Simulation summary

[BEEF-vdW on rev-vdW-DF2 geometries] bare GaN(10-10), ordered monolayer of the sulfonic acid C4H10O3S (R-SO3H → RSO3* + H*, R = butyl, H* on a surface anion), 3.04 molecules per nm², 1 per cell (remark: this kind of calculation missed its lab check; such changes were mostly too negative): WF shift vs. uncoated substrate (flat-band vacuum-level step) = -0.13 eV
[BEEF-vdW on rev-vdW-DF2 geometries] unmodified niobium (110), ordered monolayer of the carboxylic acid C19H38O2 (R-COOH → RCOO* + ½ H2, R = octadecyl), Γ = 4.34 molecules nm⁻², 1/cell (remark: this kind of calculation missed its lab check; such changes were mostly too negative; a carboxylate has bent over, and binds through its carbon too): overlayer-induced change in work function ΔW = -1.08 eV
[optB88-vdW on rev-vdW-DF2 geometries] unmodified cobalt (0001), ordered monolayer of the phosphonic acid C18H39O3P (R-PO(OH)2 → RPO3H* + ½ H2, R = octadecyl), Γ = 4.76 molecules nm⁻², 1/cell (remark: this kind of calculation missed its lab check; such changes were mostly too negative; noisy by about 0.05 eV): overlayer-induced change in work function ΔW = -1.58 eV
[rev-vdW-DF2] bare β-Ga2O3(010), ordered monolayer of the phosphonic acid C6H7O3P (R-PO(OH)2 → RPO3H* + H*, R = phenyl, H* on a surface anion), Γ = 2.91 molecules nm⁻², 2/cell (remark: this kind of calculation missed its lab check; such changes were mostly too negative; protons moved, so the layer isn't quite the equation's product; includes a rearrangement of the surface): WF shift vs. uncoated substrate (flat-band vacuum-level step) = -1.13 eV
[r²SCAN+rVV10 on rev-vdW-DF2 geometries] uncoated AlN(10-10) substrate, ordered monolayer of the carboxylic acid C5H10O2 (R-COOH → RCOO* + H*, R = butyl, H* on a surface anion), Γ = 3.24 molecules nm⁻², 1/cell (remark: this kind of calculation missed its lab check; such changes were mostly too negative): WF shift vs. uncoated substrate (flat-band vacuum-level step) = -1.50 eV
[rev-vdW-DF2] bare (1-102) surface of α-Al2O3, ordered monolayer of the phosphonic acid C18H39O3P (R-PO(OH)2 → RPO3H* + H*, R = octadecyl, H* on a surface anion), Γ = 4.11 molecules nm⁻², 1/cell (remark: this kind of calculation missed its lab check; such changes were mostly too negative): WF shift vs. uncoated substrate (flat-band vacuum-level step) = -1.15 eV
[rev-vdW-DF2] uncoated RuAl(110) substrate, ordered monolayer of the thiol C6HF5S (R-SH → RS* + ½ H2, R = pentafluorophenyl), Γ = 3.19 molecules nm⁻², 2/cell (remark: this kind of calculation missed its lab check; r2SCAN+rVV10's magnetism here may be an artefact; such changes were mostly too negative): overlayer-induced change in work function ΔW = 0.26 eV
[r²SCAN+rVV10 on rev-vdW-DF2 geometries] unmodified silver (111), ordered monolayer of the carboxylic acid C13H10O2 (R-COOH → RCOO* + ½ H2, R = biphenyl-4-yl), Γ = 4.63 molecules nm⁻², 2/cell (remark: this kind of calculation missed its lab check; such changes were mostly too negative): overlayer-induced change in work function ΔW = -0.81 eV